## adsorbate-free Ru (0001) facet, surface Ru atom (bonded to 9 Ru, and to F of the adsorbate; level with the adsorbate-free surface's top heavy atom) beside reacted SiMe3F (split into C2H6FSi (on Ru) and CH3 (on Ru)), adsorbed at a surface density of 0.99 × 10¹⁴ per cm²
r2SCAN ΔSCF on r2SCAN+rVV10 geometries results
remark: its lab check passed, but had no case like this; other products may be lower
core-level Ru 3d5/2 binding energy (from the Fermi level, calibrated to one measured line): 279.80 eV
core-level Ru 3d5/2 binding-energy shift (relative to the substrate's own line): -0.20 eV
initial-state part of the Ru 3d5/2 shift (relative to the substrate's own line): -0.14 eV
final-state (screening) part of the Ru 3d5/2 shift (relative to the substrate's own line): -0.06 eV